Calculated properties

Within GGA-PBE, the Ni₂AuSn (001) surface (Cmcm, no. 63) (8.6 Å film) (remark: doubtful: it includes the strain energy of another functional's geometry) is found to have an E_surf of 0.90 J/m². Within SevenNet-l3i5 (machine-learned potential), the (112̄0) face of rubidium hexafluorostannate(IV) (P3̄m1, no. 164) (9.3 Å film) is found to have an E_surf of 0.29 J/m². The (110) surface of TaNb3 (Fm-3m) (11.7 Å film) was studied in PET-OMat-S (machine-learned potential), where its E_surf equals 2.04 J/m². the ordered Hf₀.₅Zr₀.₅O₂ (010) surface (Pc, no. 7) (5.3 Å film) was studied in RPBE (remark: doubtful: it includes the strain energy of another functional's geometry), where its E_surf equals 0.75 J/m². Within revPBE, the AuSn₂ (111) surface (Fm3̄m, no. 225) (15.4 Å film) (remark: doubtful: it includes the strain energy of another functional's geometry) is found to have an E_surf of 0.35 J/m². Within PET-OMat-S (machine-learned potential), the (110) surface of zinc-blende GaSb (F-43m) (17.1 Å film) is found to have an E_surf of 0.44 J/m². the wurtzite indium monoantimonide (101̄0) surface (12.0 Å film) was studied in GGA-PBEsol, where its E_surf equals 0.38 J/m². The (010) surface of TaNbP2 (Pc) (14.1 Å film) was studied in PET-OMAD-S (machine-learned potential), where its E_surf equals 2.43 J/m². The (010) surface of TiVSi4 (Amm2) (6.9 Å film) was studied in GGA-PBE (remark: doubtful: it includes the strain energy of another functional's geometry), where its E_surf equals 1.77 J/m². Within GGA-PBE, the δ′-dititanium nitride (110) surface (4.4 Å film) is found to have an E_surf of 2.68 J/m². The (001) surface of GeSnO4 (P21/c) (5.1 Å film) was studied in r²SCAN+D3(BJ)-ATM (remark: doubtful: it includes the strain energy of another functional's geometry), where its E_surf equals 1.65 J/m². the ordered Ga₀.₅Al₀.₅ (100) surface (Aem2, no. 39) (13.7 Å film) was studied in GGA-PBE, where its E_surf equals 0.66 J/m². The (110) face of periclase (magnesium monoxide) (10.4 Å film) was studied in r²SCAN, where its E_surf equals 2.49 J/m². When MgO (Fm-3m) is measured, the surface energy is 1.2 J/m² (298 K). the stannic sulfide (110) surface (I4̄2d, no. 122) (13.0 Å film) was studied in MACE-MPA-0 (machine-learned potential), where its E_surf equals 0.42 J/m². the InGa₂PSb₂ (112̄0) surface (P3m1, no. 156) (4.3 Å film) was studied in GGA-PBE, where its E_surf equals 0.26 J/m². The (010) surface of VFeB2 (Amm2) (6.0 Å film) was studied in GGA-PBE, where its E_surf equals 3.61 J/m². the TaNbCN (112̄0) surface (R3m, no. 160) (6.3 Å film) was studied in GGA-PBE (remark: doubtful: it includes the strain energy of another functional's geometry), where its E_surf equals 2.77 J/m². The (010) surface of HfPdSi (Pnma) (7.8 Å film) was studied in GGA-PBEsol (remark: doubtful: it includes the strain energy of another functional's geometry), where its E_surf equals 2.62 J/m². the ordered PbS₀.₆Te₀.₄ (112̄0) surface (R3̄m, no. 166) (8.6 Å film) was studied in GGA-PBE (remark: doubtful: it includes the strain energy of another functional's geometry), where its E_surf equals 0.21 J/m². Within MS2, the (010) surface of Al6As3SbP2 (Cm) (18.1 Å film) (remark: doubtful: it includes the strain energy of another functional's geometry) is found to have an E_surf of 0.98 J/m². Within GGA-PBEsol, the B1 strontium monosulfide (001) surface (14.9 Å film) is found to have an E_surf of 0.44 J/m². Within GGA-PBE, the Ti₂NbN₃ (001) surface (Immm, no. 71) (4.5 Å film) (remark: doubtful: it includes the strain energy of another functional's geometry) is found to have an E_surf of 2.62 J/m². The (11-20) surface of L11 NiCu (R-3m) (7.4 Å film) was studied in RPBE (remark: doubtful: it includes the strain energy of another functional's geometry), where its E_surf equals 2.15 J/m². Within r²SCAN, the (10-10) surface of AgLiCl2 (R-3m) (8.6 Å film) is found to have an E_surf of 0.34 J/m². the Si₂CGe (112̄0) surface (R3m, no. 160) (8.5 Å film) was studied in GGA-PBEsol, where its E_surf equals 0.55 J/m². the SrCd₂As₂ (0001) surface (P3̄m1, no. 164) (14.7 Å film) was studied in PBE+D3 (remark: doubtful: it includes the strain energy of another functional's geometry), where its E_surf equals 0.66 J/m². Within GGA-PBEsol, the (110) surface of TiTaNb2C4 (P4mm) (4.4 Å film) is found to have an E_surf of 1.95 J/m². the RhCo (112̄0) surface (P6̄m2, no. 187) (7.9 Å film) was studied in GGA-PBEsol, where its E_surf equals 2.74 J/m². the ordered Ga₀.₂₅Al₀.₇₅N (010) surface (Cm, no. 8) (4.7 Å film) was studied in CHGNet 0.3.0 (machine-learned potential), where its E_surf equals 1.55 J/m². the B1 lithium chloride (001) surface (7.6 Å film) was studied in GGA-PBE (remark: doubtful: it includes the strain energy of another functional's geometry), where its E_surf equals 0.11 J/m². Within GGA-PBE, the hcp elemental cadmium (101̄1) surface (11.9 Å film) (remark: doubtful: the cells may differ in a second way, such as a distortion that only some of them made, so their differences needn't come from the stated change) is found to have an E_surf of 0.35 J/m². In the lab, Cd (phase not stated) shows a mean surface energy of 0.67 J/m² (573 K). the rock-salt zinc monoxide (001) surface (17.1 Å film) was studied in r²SCAN (remark: doubtful: it includes the strain energy of another functional's geometry), where its E_surf equals 0.84 J/m².